Calculated properties

thermal ALD of CuAl on Al/Cu-terminated η2-CuAl(001) (axes b < c < a) from [CuI]3, then Al(CH3)2Cl, then H2, doses: 10 Pa for 2 s then 100 Pa for 10 s then 100 Pa for 10 s, with 5 s purges by a mean-field microkinetic model on RPBE//rev-vdW-DF2 (worse than guessing on published processes) (remark: this model missed its lab check; growth may be false or begin too cold, as the functionals may put it too far downhill; growth from the precursor alone may be false; saturation is unsure, as dense layers rebuild the surface; self-limited growth, off the film's composition; the amount may depend on the film's assumed reach) → net growth per cycle (GPC) of Al at 300 °C 8.1 atoms/nm², net growth per cycle (GPC) of Cu at 300 °C 18 atoms/nm²
three-step thermal ALD cycle (Ni(CH2CHCH2)Cp / AlI3 / H2) depositing Ni2Al3 on Al-terminated Ni2Al3(10-11), doses: 10 Pa for 2 s then 100 Pa for 10 s then 100 Pa for 10 s, with 5 s purges by a mean-field microkinetic model on RPBE//rev-vdW-DF2 (worse than guessing on published processes) (remark: this model missed its lab check; growth from the precursor alone may be false; the model has no sink for the precursor's carbon, so any that stays limits growth; no growth of Ni2Al3, with solid C favoured; that may be false, as this functional puts deposition too far uphill; not yet steady) → net growth per cycle (GPC) of Al at 400 °C 0.012 atoms/nm², net growth per cycle (GPC) of Ni at 400 °C 0.013 atoms/nm²
thermal ALD of CuAl2 on Al/Cu-terminated θ-CuAl2(101) from Cu(P(CH3)3)Cp, then Al(CH3CH(CH2)CH3)3, doses: 10 Pa for 2 s then 100 Pa for 10 s, with 5 s purges by a mean-field microkinetic model on optB88-vdW//rev-vdW-DF2 (worse than guessing on published processes) (remark: this model missed its lab check; the precursor already loosens a ligand as it lands; the model has no sink for the precursor's carbon, so any that stays limits growth; saturation is unsure, as dense layers rebuild the surface; unlimited, CVD-like growth from an endless supply of gas, off the film's composition, with solid C favoured; the amount may depend on the film's assumed reach; the co-reactant alone keeps depositing its own metal) → net growth per cycle (GPC) of Al at 200 °C 1400 atoms/nm², net growth per cycle (GPC) of Cu at 200 °C 32 atoms/nm², net growth per cycle (GPC) of Al at 300 °C 120000 atoms/nm², net growth per cycle (GPC) of Cu at 300 °C 41 atoms/nm², net growth per cycle (GPC) of Al at 400 °C 2.4e+06 atoms/nm², net growth per cycle (GPC) of Cu at 400 °C 41 atoms/nm²
thermal ALD of RuAl on Al/Ru-terminated RuAl(110) from [RuCl2(CO)3]2, then AlH3(N(CH3)3), doses: 10 Pa for 2 s then 100 Pa for 10 s, with 5 s purges by a mean-field microkinetic model on r2SCAN+rVV10//rev-vdW-DF2 (worse than guessing on published processes) (remark: this model missed its lab check; growth from the precursor alone may be false; the model has no sink for the precursor's carbon, so any that stays limits growth; some by-products' volatility is assumed; the slab's lower magnetic state isn't used; unlimited, CVD-like growth from an endless supply of gas, off the film's composition, with solid C favoured; the amount may depend on the film's assumed reach; the co-reactant alone keeps depositing its own metal; the outcome rests on a by-product's vapour pressure, which is very unsure) → net growth per cycle (GPC) of Al at 400 °C 1.1e+07 atoms/nm², net growth per cycle (GPC) of Ru at 400 °C 52 atoms/nm²
thermal ALD of ZrAl3 on Al-terminated D023-ZrAl3(110) from Zr(N(CH3)2)4, then Al(C2H5)3, doses: 10 Pa for 2 s then 100 Pa for 10 s, with 5 s purges by a mean-field microkinetic model on RPBE//rev-vdW-DF2 (worse than guessing on published processes) (remark: this model missed its lab check; growth from the precursor alone may be false; the model has no sink for the precursor's carbon, so any that stays limits growth; saturation is unsure, as dense layers rebuild the surface; no growth of ZrAl3, with solid C favoured; that may be false, as this functional puts deposition too far uphill) → net growth per cycle (GPC) of Al at 200 °C 0.00 atoms/nm², net growth per cycle (GPC) of Zr at 200 °C 0.00 atoms/nm²
thermal ALD of NiAl on Al-terminated NiAl(100) from Ni(iPr-amd)2, then AlH(CH3)2, doses: 10 Pa for 2 s then 100 Pa for 10 s, with 5 s purges, iPr-amd: N,N'-diisopropylacetamidinate by a mean-field microkinetic model on optB88-vdW//rev-vdW-DF2 (worse than guessing on published processes) (remark: this model missed its lab check; the model has no sink for the precursor's carbon, so any that stays limits growth; the cycles deposit an excess of the co-reactant's metal, with solid C favoured; the co-reactant alone keeps depositing its own metal) → net growth per cycle (GPC) of Al at 400 °C 350000 atoms/nm², net growth per cycle (GPC) of Ni at 400 °C 0.00 atoms/nm²